Simulation summary

Au at an interstitial site in zinc-blende Ge0.5Si0.5 (F-43m, cubic) (ordered host, defect in charge state +1) was studied in r2SCAN meta-GGA (remark: rough, as an atom is too loosely held to be harmonic), where its Au–Si bond-stretching force constant (3 nearest Si neighbours) equals 5.4 eV/Å² and its Au–Ge bond-stretching force constant (3 nearest Ge neighbours) equals 5.4 eV/Å².